Calculated properties

- adatom of Ni on free-standing puckered monolayer GeS: r2SCAN+rVV10 (remark: the same atoms are lower as another defect; not checked against measurements) binding energy of the free neutral atom to the sheet (positive if bound) 3.46 eV
- single Au adatom on 2% biaxially tensile-strained freestanding monolayer 2H-WSe₂: rev-vdW-DF2 (remark: its spin or shape changed in this method; not checked against measurements) binding energy of the free neutral atom to the sheet (positive if bound) 0.88 eV